DFT results

We ran r2SCAN meta-GGA on Sc3Co2Ge7 (space group No. 65) and found that its reflectivity (450 nm) is 57 %, its reflectivity (550 nm) is 56 %, its reflectivity (633 nm) is 58 % and its reflectivity (650 nm) is 58 %.